A Zr atom occupying an Al lattice site in AlN (charge 0, spin 1/2, about Cs symmetry, nucleus: N with 3 Al at 1.85 to 1.87 Å and 1 Zr at 2.13 Å, 2.13 Å from the atom with the most spin) was studied in DFT-HSE06, where its principal ¹⁴N hyperfine value (smallest in size) equals -2.47 MHz, its principal ¹⁴N hyperfine value (middle in size) equals -2.72 MHz, its principal ¹⁴N hyperfine value (largest in size) equals 3.73 MHz and its core-polarization part of the isotropic ¹⁴N hyperfine coupling equals -1.10 MHz.